tetragonal La9Ga4(110) surface [I4/m], 8.6 Å film | DFT (PBEsol) | work function Φ 3.08 eV
Ca2YGa6, (10-10) film, about 13 Å thick ({11-20} on the underlying hexagonal axes), with Cd for the outermost Ca | HSE12s+SOC | work function Φ 4.59 eV
tetragonal HfTiCu(110) surface [I4mm], 4.3 Å film | DFT (PBEsol) | work function Φ 4.01 eV
tetragonal Sc2AgGa2(100) surface [P4/mbm], 13.4 Å film | r2SCAN meta-GGA | work function Φ 3.73 eV